S/Mo(110) at a coverage of 1.2 atoms/nm², recoil ejection of S from the surface, outermost surface S, 4-fold coordinated to Mo, kicked straight out along the normal, lateral cell area 0.84 nm², 0 K
functional: r2SCAN meta-GGA
mean length of its S-Mo bonds to the surface (before the kick): 2.58 Å
Bader charge of the kicked S (before the kick): -0.83 e
mean Bader charge of the Mo bonded to it (before the kick): 0.13 e